DFT results

Compound  Case  Functional  Remark  Ionization potential [eV]
MoWS<sub>4</sub>  two-dimensional (2D) nanosheet, +3% uniaxial strain in its plane, at right angles to a shortest lattice vector  PBE  -  5.77
SnPtSe4  sheet, +2% biaxial strain in its plane  PBEsol  -  5.58
HfSnS<sub>4</sub>  two-dimensional (2D) nanosheet  HSE06  -  7.17
W<sub>3</sub>MoS<sub>7</sub>Te  two-dimensional (2D) nanosheet  HSE06@PBE  doubtful  5.50
InSe  two-dimensional (2D) nanosheet  HSE06@PBE  -  6.43
PtSe<sub>2</sub>  two-dimensional (2D) nanosheet, +1% uniaxial strain in its plane, at right angles to a shortest lattice vector, other dimensions held  HSEsol  -  6.21
CuI  sheet  PBEsol  -  4.69
W<sub>2</sub>Mo<sub>2</sub>S<sub>5</sub>Se<sub>3</sub>  two-dimensional (2D) nanosheet, +3.6% uniaxial strain in its plane, at right angles to a shortest lattice vector  HSE06@PBE  doubtful  5.44
NiO<sub>2</sub>  two-dimensional (2D) nanosheet, +3% biaxial strain in its plane  SCAN  -  8.90
HfPtSe<sub>2</sub>Te<sub>2</sub>  two-dimensional (2D) nanosheet, +1.5% biaxial strain in its plane  PBEsol  doubtful  4.89
PbSe  two-dimensional (2D) nanosheet  PBEsol  doubtful  4.76
LaScGeI2  2D sheet, at the lattice parameters of LaYGeI2  PBEsol  doubtful  4.80
InS  two-dimensional (2D) nanosheet, -1% biaxial strain in its plane  rSCAN  -  6.02
Sb<sub>3</sub>GaSe<sub>4</sub>Te<sub>2</sub>  two-dimensional (2D) nanosheet, -0.5% biaxial strain in its plane  PBEsol  doubtful: the k-points may have missed a band edge, or a crossing of bands  5.09
CdSeMoO<sub>6</sub>  two-dimensional (2D) nanosheet  r2SCAN+rVV10  -  8.87
BiSbTe<sub>3</sub>  two-dimensional (2D) nanosheet, +3% biaxial strain in its plane  HSE06@PBE  -  5.48
GeSb<sub>2</sub>SeTe<sub>3</sub>  two-dimensional (2D) nanosheet, +2% uniaxial strain along a shortest lattice vector, other dimensions held  r2SCAN+rVV10  doubtful  6.06
ZrSSe  sheet, +0.5% biaxial strain in its plane  PBEsol  doubtful  5.85
ZrS<sub>2</sub>  two-dimensional (2D) nanosheet, -1% biaxial strain in its plane  PBEsol  -  6.29
MoSe2  sheet  HSEsol  -  5.83
GeBi<sub>2</sub>Se<sub>2</sub>Te<sub>2</sub>  two-dimensional (2D) nanosheet  PBE+rVV10L  doubtful  5.74
BiSbS3  sheet  BLYP  -  5.99
CdSMoO<sub>6</sub>  two-dimensional (2D) nanosheet  PBEsol  -  8.75
CdSiCl<sub>6</sub>  two-dimensional (2D) nanosheet  HSE06+D3(BJ)  -  8.58
WSe<sub>2</sub>  two-dimensional (2D) nanosheet, on the lattice of WS2  PBE  -  4.94
GeS  two-dimensional (2D) nanosheet, +0.75% biaxial strain in its plane  HSE06@PBE  -  5.62
GeSb<sub>2</sub>STe<sub>3</sub>  two-dimensional (2D) nanosheet, +0.8% uniaxial strain along a shortest lattice vector  HSE06  doubtful  4.60
HgSnCl<sub>4</sub>  two-dimensional (2D) nanosheet  PBE  -  6.87
SnGeS2Se2  sheet  HSE06  doubtful  6.30
Sn<sub>2</sub>SiGeSe<sub>8</sub>  two-dimensional (2D) nanosheet, +4.8% biaxial strain in its plane  PW91  -  6.19
As<sub>2</sub>Se<sub>3</sub>  two-dimensional (2D) nanosheet, +1.6% uniaxial strain along a shortest lattice vector, other dimensions held  PBEsol  -  5.28
Zr2SSe3  sheet  RPBE  -  5.67